We ran r²SCAN on HgInAg₆Mg₄ in P2₁/m (2/2 SL) and found that its mean distance from In to its 8 nearest neighbours is 2.901 Å and its mean distance from Hg to its 8 nearest neighbours is 2.917 Å.